First-principles data

compound  space group  system  functional  remark  result
B2Al4N5As  P3m1  -  PET-OMAD-S (machine-learned potential)  -  lowest optical phonon at the zone centre (negative if imaginary) 50.12 cm⁻¹
Mn3V  Pm-3m  -  DFT (PBEsol)  -  lowest optical phonon at the zone centre (negative if imaginary) 153.9 cm⁻¹
Pd2Pt  Cmcm  uniaxially strained by -1.5% along [001]  DFT (r2SCAN)  -  lowest optical phonon at the zone centre (negative if imaginary) 99.32 cm⁻¹
Nb2HfC  Cmmm  -  MACE-MPA-0 (machine-learned potential)  -  lowest optical phonon at the zone centre (negative if imaginary) 93.98 cm⁻¹
AlIr2Ti  Fm-3m  -  PET-OMat-S (machine-learned potential)  -  lowest optical phonon at the zone centre (negative if imaginary) 98.90 cm⁻¹
Ba2CN2BrI  Cm  -  DFT (PBEsol)  -  lowest optical phonon at the zone centre (negative if imaginary) 48.14 cm⁻¹; mean electronic relative permittivity 3.659; long-wavelength refractive index (mean over directions) 1.913
EuRhSi  P4/nmm  -  hybrid DFT (HSE06)  doubtful: it relaxed to a cell whose proportions differ from the given one's by over 8%  lowest optical phonon at the zone centre (negative if imaginary) 76.15 cm⁻¹
Li2CS3  P2_1/m  -  r²SCAN+D3(BJ)  -  lowest optical phonon at the zone centre (negative if imaginary) 53.35 cm⁻¹
wurtzite ZnO  -  [1-100], [11-20] shear strain component = +4.5%  BLYP  -  lowest optical phonon at the zone centre (negative if imaginary) 79.00 cm⁻¹
Pt2Hf2Sr  I4/mmm  -  DFT (PBEsol)  -  lowest optical phonon at the zone centre (negative if imaginary) 100.9 cm⁻¹; resistivity from phonons at 300 K (in the basal plane) 17.78 μΩ cm; resistivity from phonons at 300 K (along c) 31.30 μΩ cm; electron-phonon coupling constant λ 0.219; electrons' mean free path at 300 K 10.44 nm
BFCl2  Cmcm  -  optB88-vdW  -  lowest optical phonon at the zone centre (negative if imaginary) 42.12 cm⁻¹
Al5As2Sb3  R-3m  -  MACE-MPA-0 (machine-learned potential)  -  lowest optical phonon at the zone centre (negative if imaginary) 47.06 cm⁻¹